Bi(Ge) in Si2CGe [P-4m2, #115] (25% Bi-doped) was studied in PBEsol, where its density of electronic states g(E) within roughly 0.4 eV on either side of the Fermi level equals 0.257 states/eV per atom.
a (100)-oriented ZrSe2 surface [Pca2_1, #29] (10.0-Å-thick slab) was studied in PBE (remark: doubtful: it includes the strain energy of another functional's geometry), where its surface energy equals 0.72 J/m².
Within HSE06@PBE, the (010) surface of Si2N2O [Cmc21] (11.1 Å film) is found to have a calculated lowest direct band-gap energy E_dir of 4.652 eV.
Sn(In) in ordered In0.5GaAl0.5O3 [R3, #146] (1-in-4 replacement) was studied in r2SCAN, where its calculated largest Eg near the Fermi energy equals 2.998 eV and its calculated electronic gap between occupied and empty levels equals 0.000 eV.
Within PBE+D3(BJ), neutral Cu(Sn) in SnCuO2 [P4mm, #99] (32 atoms per supercell) is found to have a mean outward relaxation of the nearest neighbours around the defect of -0.045 Å and a maximum atomic displacement in the host lattice of 0.110 Å.
W(Nb) in orthorhombic perovskite KNbO3 (25% W doping, -1% biaxial strain in the (100) plane) was studied in LDA (remark: doubtful), where its total magnetization of the cell equals 0.233 μ_B and its maximum site-projected spin moment equals 0.033 μ_B.
a (10-10)-oriented Cs2ZrF6 surface [P-3m1, #164] (5.4-Å-thick slab) was studied in HSE06@PBE, where its calculated lowest direct band-gap energy E_dir equals 8.373 eV.
Pb3ZrHfTiO9 [Pm, #6] was studied in MACE-MPA-0+D3(BJ) (machine-learned potential), where its heat of formation equals -2.64 eV/atom.
HfTiNbVO8 [Cm] was studied in SevenNet-l3i5 (machine-learned potential), where its highest zone-center phonon frequency of the computed cell equals 765.8 cm^-1 and its enthalpy of mixing ΔH_mix from the Cm end members HfTiV2O8 and HfTiNb2O8 equals -82.12 meV/atom.
Within LDA, NaSnN [P6_3mc, #186] is found to have a calculated lowest direct band-gap energy E_dir of 1.377 eV.
Ga(Fe) in a sheet of FeI2 (25% Ga-doped, at an in-plane biaxial strain of +0.5%) was studied in PBE (remark: not the ground state), where its spin polarisation near the Fermi level equals -78.69 %, its total magnetization of the cell equals 11.51 μ_B and its maximum site-projected spin moment equals 3.333 μ_B.
Within MACE-MPA-0 (machine-learned potential), GaIn2P2As [Cm] is found to have a heat of formation of -0.27 eV/atom.
A free-standing 2D crystal of Bi2SSeTe [R3m, #160] (2-layer) was studied in HSE06@PBE (remark: doubtful), where its VBM depth below vacuum equals 5.95 eV.
Ga(Zn) (site 4 of 5) in MnZn5O6 [P3m1, #156] (20% Ga-doped) was studied in HSEsol, where its total magnetization of the cell equals 5.136 μ_B and its maximum site-projected spin moment equals 4.526 μ_B.
In6Te2Se3S [Cm, #8] was studied in revPBE+D3(BJ), where its effective mass of electrons equals 0.09 m_e.
The (001) surface of orthorhombic NiGe [Pnma] (8.6 Å film) was studied in PET-OMat-S (machine-learned potential), where its surface energy equals 1.24 J/m².